DFT results

La2YGaN [P4/mmm] by r²SCAN => unscreened plasma energy of free electrons 3.16 eV, lowest plasmon 11.43 eV, plasmonic quality −ε1/ε2 at 633 nm 0.13, sunlight absorbed by an opaque piece 47 %, daylight through a 10 nm film 29 %, width of hyperbolic range 0.00 eV
SrSnTe3 [Pnma] by HSE => calculated band gap 0.00 eV